Simulation summary

[rev-vdW-DF2//r²SCAN+rVV10] amorphous Si3N4 substrate covered with NH2 at 4.3 per nm² and NH at 4.3 per nm², etch step (*N)3Si(OH) + H2O(g) → (*N)2Si(OH)2 + *NH (H2O breaking the Si-N back bond, with a neighbouring group of the surface as the proton's relay), Si center, neighbors before reaction O (1.65 Å), N (1.74 Å), N (1.75 Å) and N (1.77 Å), scission of the 1.75 Å bond, 1.16 nm² cell (remark: not checked against measurements; one patch of a glass that a learned potential made; one site of one small amorphous model; the surface is metastable, as it has a lower form): pre-reaction adsorption energy (negative = favorable) = -0.55 eV, reaction energy E_rxn of product formation at the best site located, referenced to infinitely separated reactants = -0.64 eV